DFT results

monoclinic Rb₂Pu₃VO₁₂ [C2/m] / r2SCAN+U / minimum vanadium–oxygen bond distance d_min: 1.80 Å / minimum plutonium–oxygen bond distance d_min: 1.87 Å / minimum rubidium–oxygen bond distance d_min: 3.16 Å
tetragonal Sr₂EuSbBr₃ [P4/mmm] / r2SCAN+rVV10 / minimum europium–antimony bond distance d_min: 3.17 Å / minimum strontium–bromine bond distance d_min: 3.17 Å
monoclinic AlGe [Cm] / r²SCAN / minimum aluminum–germanium bond distance d_min: 2.49 Å
monoclinic Ce₂Y₃PuS₆ [C2/m] / r²SCAN / minimum yttrium–sulfur bond distance d_min: 2.75 Å / minimum plutonium–sulfur bond distance d_min: 2.85 Å / minimum cerium–sulfur bond distance d_min: 2.87 Å
monoclinic V₂O₃(OH) [Pm] / r2SCAN+U / minimum oxygen–hydrogen bond distance d_min: 0.98 Å / minimum vanadium–oxygen bond distance d_min: 1.79 Å
triclinic Cs₂VI₄Br₂ [P1̄] / r2SCAN+U+rVV10 / minimum vanadium–bromine bond distance d_min: 2.42 Å / minimum vanadium–iodine bond distance d_min: 2.77 Å / minimum cesium–bromine bond distance d_min: 3.72 Å
Mg2Pd5Sn [Pbam] / r²SCAN / minimum palladium–tin bond distance d_min: 2.67 Å / minimum magnesium–palladium bond distance d_min: 2.68 Å
Cr2Se3 [P-1] / r²SCAN / minimum chromium–selenium bond distance d_min: 2.45 Å